formula	symmetry	case	method	ratio of the best axis's peak power factor with electrons at 300 K by AMSET to the worst axis's at that doping	peak figure of merit with electrons at 300 K for an assumed lattice	electrons' deformation potential [eV]	electronic permittivity, as AMSET was given it	static permittivity, as AMSET was given it
BaZnAsF	P4/nmm	temperature: 300, carriers: electrons, doping: 19	r²SCAN	146.0	0.18	4.1	6.9	16.8